DFT results

formula; symmetry; system; theory; remark; result
L12 Al₃Sc; -; -; rSCAN; -; average DOS within approximately ±0.4 eV of the Fermi level 0.297 states/eV per atom
tetragonal C₄Ta₂WZr; I4̄m2, no. 119; -; GGA-PBEsol; -; average DOS within approximately ±0.4 eV of the Fermi level 0.361 states/eV per atom
tetragonal CuGa₂Rh₄Zn; P4/mmm, no. 123; -; BEEF-vdW; -; average DOS within approximately ±0.4 eV of the Fermi level 0.627 states/eV per atom
Ba6Os2N6O; R-3; -; GGA-PBEsol; doubtful; average DOS within approximately ±0.4 eV of the Fermi level 0.601 states/eV per atom
Hf3ZrSe7Te; P3m1; Cl substituting for Se (site 5 of 7), 1 in 21; HSE06+D3(BJ); -; average DOS within approximately ±0.4 eV of the Fermi level 0.204 states/eV per atom
orthorhombic Al₃Co₃HfRu₃Zr₂; Imm2, no. 44; -; DFT-LDA; -; average DOS within approximately ±0.4 eV of the Fermi level 0.306 states/eV per atom
MgAgZn2; I4/mmm; Ga substituting for Zn, 1 in 16; SOGGA; -; average DOS within approximately ±0.4 eV of the Fermi level 0.278 states/eV per atom
tetragonal AgAu₅Sb; P4/mmm, no. 123; Cd at the Sb position, on 1 of 4 sublattice sites; r²SCAN; -; average DOS within approximately ±0.4 eV of the Fermi level 0.334 states/eV per atom
tetragonal CrO₄Sc; I4₁/amd, no. 141; Mn at the Cr position, on 1 of 6 sublattice sites; N12; -; "average DOS within approximately ±0.4 eV of the Fermi level 0.374 states/eV per atom; spin polarization P close to the Fermi level 81.65 %; total spin magnetic moment of the cell 6.923 μB; highest spin moment of any atom 1.524 μB"
tetragonal ordered Ba₂.₅Sr₀.₅Mg₂; P4/mmm, no. 123; Ca at the Ba position (4-fold site), on 1 of 20 sublattice sites; r²SCAN; -; average DOS within approximately ±0.4 eV of the Fermi level 1.002 states/eV per atom
tetragonal AgZn₂Zr; P4/mmm, no. 123; Na at the Zr position, on 1 of 8 sublattice sites; GGA-PBEsol; doubtful: the average over energy may be far from the value at the Fermi level itself, and can even change the other way; average DOS within approximately ±0.4 eV of the Fermi level 0.519 states/eV per atom
orthorhombic BaCoGa₄; Pmma, no. 51; -; HSE; -; average DOS within approximately ±0.4 eV of the Fermi level 0.351 states/eV per atom
trigonal AlCuNiZr; P3̄m1, no. 164; neutral Zr-on-Cu antisite defect, calculated in a cell of 32 atoms; AM05; -; average DOS within approximately ±0.4 eV of the Fermi level 0.604 states/eV per atom
monoclinic Au₂Pd₅Te; C2/m, no. 12; Ag at the Pd position (next to 8 Pd and 4 Te), on 1 of 20 sublattice sites; SOGGA; -; average DOS within approximately ±0.4 eV of the Fermi level 0.596 states/eV per atom
tetragonal In₃Sc₂Sr; P4/mmm, no. 123; neutral Sc-on-Sr antisite defect, calculated in a cell of 24 atoms; HSE; -; average DOS within approximately ±0.4 eV of the Fermi level 0.531 states/eV per atom
orthorhombic Ge₂SbSr₅; Fmmm, no. 69; neutral Sb-on-Ge antisite defect, calculated in a cell of 32 atoms; HSE; -; average DOS within approximately ±0.4 eV of the Fermi level 0.279 states/eV per atom
tetragonal ordered Ta₀.₅Nb₀.₅W₃; P4/mmm, no. 123; Hf at the Ta position, on 1 of 4 sublattice sites; r²SCAN+SOC; -; average DOS within approximately ±0.4 eV of the Fermi level 0.404 states/eV per atom
orthorhombic Sb₃Sc₄Te; Cmmm, no. 65; neutral B at an interstitial site, calculated in a cell of 32 atoms; TM; -; average DOS within approximately ±0.4 eV of the Fermi level 0.387 states/eV per atom
orthorhombic Mn₂Pd₅Sb; Pbam, no. 55; neutral Sb-on-Mn antisite defect, calculated in a cell of 32 atoms; HSE; -; "average DOS within approximately ±0.4 eV of the Fermi level 0.308 states/eV per atom; spin polarization P close to the Fermi level 1.00 %; total spin magnetic moment of the cell 4.977 μB; highest spin moment of any atom 4.476 μB"
orthorhombic Mo₃Te₈V; Imm2, no. 44; neutral Mo vacancy defect (site 2 of 2), calculated in a cell of 24 atoms; rVV10; -; "average DOS within approximately ±0.4 eV of the Fermi level 0.476 states/eV per atom; spin polarization P close to the Fermi level 3.28 %; total spin magnetic moment of the cell 0.361 μB; highest spin moment of any atom 0.264 μB"
orthorhombic B₂TiW; Pmc2₁, no. 26; -; HSE; -; average DOS within approximately ±0.4 eV of the Fermi level 0.153 states/eV per atom
PbO2; Pnma; H substituting for O (4-fold site), 1 in 16; GGA-PBEsol; -; average DOS within approximately ±0.4 eV of the Fermi level 0.085 states/eV per atom
tetragonal AgPt₅; P4/mmm, no. 123; neutral Pt vacancy defect (site 1 of 3), calculated in a cell of 24 atoms; r²SCAN+SOC; -; average DOS within approximately ±0.4 eV of the Fermi level 0.983 states/eV per atom
CaMg3Bi3; R-3; -; HSE; -; average DOS within approximately ±0.4 eV of the Fermi level 0.440 states/eV per atom